Calculations on non-crystalline (Al2O3)0.347(La2O3)0.306(SiO2)0.347 with r2SCAN (remark: a learned potential made the glass) yield a formation energy of -3.337 eV/atom.